First-principles data

When GaRu2Al [Fm-3m] is calculated with PET-OMat-S (machine-learned potential), the energy of formation is -0.44 eV/atom.
We ran LDA on orthorhombic ZnSnN$_{2}$ [Pna2$_{1}$] and found that its volume is 13.1 Å³/atom.
We ran PBE on TiNF [F-43m] (remark: without LO-TO splitting) and found that its top optical phonon is 513 cm-1.
We ran PBEsol on TaFe$_{2}$B$_{4}$ [Immm] and found that its energy of formation is -0.57 eV/atom.
When Ba$_{6}$AgIn [P-6m2] (at 1 GPa) is calculated with PBEsol, the lattice constant a is 7.863 Å, the density is 5.544 g/cm³, the longest distance from In to its first shell of neighbours is 3.934 Å and the change in volume is -5.681 %.
We ran PBEsol on Al$_{4}$GeO$_{8}$ [C2/m] and found that its computed smallest direct gap is 3.939 eV.
When Ru$_{5}$Rh [P-3m1] ((0001)-plane biaxial strain: -1.2%) is calculated with PBE, the energy relative to the unstrained cell is 8.401 meV/atom, the mean in-plane stress, positive in tension is -8.042 GPa and the density of states within about 0.4 eV of the Fermi level is 0.929 states/eV per atom.
When WAl [P-6m2] is calculated with PET-OMat-S (machine-learned potential), the volume is 15.7 Å³/atom.